Simulation summary

Within r2SCAN on r2SCAN+rVV10 geometries, an O atom (in C2H6OSSb; bonded to C and Sb; accepting an H bond from O) of the adsorbed product of the step O-Sb(OEt)2* + H2S → O-Sb(OEt)(SH)* + EtOH (earlier: Sb(OEt)3 binds at O-H and loses OEt as EtOH) on α-cristobalite SiO₂(101) surface with 4.9 single silanol groups per nm² (surface coverage 0.61 nm⁻²) (remark: the product may have lower forms) is found to have an atoms-in-molecules (AIM) charge on O in the ground state of -1.18 e.
Within r2SCAN+rVV10, a free-standing (-111) film of 5 cation layers cut from monoclinic (P21/c) Hf0.5Zr0.5O2 (Hf and Zr in alternate planes, with 4 × (O replaced by NH) on each face per 44 Å² cell) (remark: not checked against measurements) is found to have a separation of cation layers 1 and 2 (layer 1 outermost, mean of the two faces) of 3.127 Å and a separation of cation layers 2 and 3 (layer 1 outermost, mean of the two faces) of 3.158 Å.
A Pd dopant on a Si site in 4H-carborundum (4H polytype, charge 0, spin 1, on the hexagonal site of Si, about Cs symmetry, nucleus: Si with 4 C at 1.85 to 1.90 Å, 3.11 Å from the atom with the most spin, mean of 2 alike) was studied in hybrid DFT (HSE06) (remark: the ground state is unsure; the isotropic part lacks core polarization), where its ²⁹Si principal hyperfine coupling constant (smallest in magnitude) equals 8.04 MHz, its median-magnitude eigenvalue of A(²⁹Si) equals 8.41 MHz and its ²⁹Si principal hyperfine coupling constant of largest magnitude equals 8.68 MHz.
A Zn atom (neighbours O at 1.93 and 1.95 Å; nearest metal Zn at 2.69 Å; 3.19 Å from the defect) with the most spin in its sphere at an O vacancy holding one H (charge 0; as H on metal; the missing O was bonded to 1 In and 2 Zn; nearest metals Zn at 1.8 Å, Zn at 1.9 Å, In at 2.7 Å, Zn at 3.2 Å and Zn at 3.7 Å) in amorphous indium-zinc oxide (1:1 In:Zn) was studied in HSE06 on r2SCAN geometries (remark: a learned potential made the glass; this form is never the stable one in HSE06), where its local s spin magnetization inside the PAW sphere equals 0.147 electrons, its atomic p spin population (PAW sphere) equals 0.074 electrons and its d component of the site-projected spin magnetisation (PAW sphere) equals -0.007 electrons.